Simulation summary

| Compound | Symmetry | Case | Method | Remark | Result | experimental value |
|---|---|---|---|---|---|---|
| AlBAsSb | R3m | - | PET-OMAD-S (machine-learned potential) | - | ΔEf 0.05 eV per atom | - |
| HfZrW2Mo2 | Imm2 | - | PET-MAD-S 1.6 (machine-learned potential) | - | atomic volume 18.2 Å^3/atom | - |
| PtSTe | P-6m2 | - | DFT (LDA) | - | average DOS within approximately ±0.2 eV of the Fermi level 0.569 states/eV per atom | - |
| ZnO | F-43m | +0.8% uniaxial strain along [111] | DFT-PBE | - | a-axis length 4.624 angstrom; ρ 5.468 g/cc; average distance from each atom to its closest neighbor 2.002 angstrom; shortest Zn–neighbor distance in the first coordination shell 2.002 angstrom; distance from Zn to its farthest first-shell neighbor 2.004 angstrom; average lateral strain -0.230 % | unstrained ZnO (zinc blende, F-43m): a = 4.463 Å; unstrained ZnO (zincite, P63mc): density 5.675 g/cm³ (298 K, theoretical, from X-ray diffraction) |
| sinoite (Si2N2O) | - | (001)-plane biaxial strain: +3% | DFT-PBEsol | - | energy relative to the unstrained structure 23.43 meV per atom; direction-averaged in-plane stress σip (positive for tension) 10.65 GPa | - |
| GdGa2AlO6 | Cm | - | DFT-PBEsol | - | atomic volume 11.9 Å^3/atom | - |
| Ga2H3P3O9 | P6_3/m | using the Sc2H3P3O9 cell parameters | DFT-PBE | - | computed Eg (direct) 4.393 eV | - |
| Na8InHg3Pb4 | P-6m2 | - | DFT-r2SCAN | - | average DOS within approximately ±0.4 eV of the Fermi level 0.264 states/eV per atom | - |
| PbZrO2Se | P4/mmm | at 12 GPa | DFT-PBEsol | - | hole eff. mass (directional harmonic avg.) 0.150 mₑ | - |
| Hg2O | Pn-3m | using the Ag2O cell parameters | DFT-PBE | - | average DOS within approximately ±0.2 eV of the Fermi level 0.396 states/eV per atom | - |
| CdZnW2O8 | P2 | (100)-plane biaxial strain: -0.8% | DFT-PBE | doubtful | hole eff. mass (directional harmonic avg.) 2.496 mₑ | - |
| LaYRu4Sb4 | C2/m | uniaxially strained by +1.5% along [001], zero transverse strain | MACE-MPA-0 (machine-learned potential) | - | energy relative to the unstrained structure 2.251 meV per atom; uniaxial stress (+ tensile, − compressive) 2.199 GPa | - |